Calculated properties

Compound  Theory  Remark  Thermochemical threshold energy at 0 K [eV]
dissociative (e,2e) reaction of gas-phase InCl2(OSiH3) leading to neutral InCl(OSiH3) and the Cl⁺ ion  B2GP-PLYP-D3(BJ)//ωB97X-D3(BJ)  not checked against measurements  16.50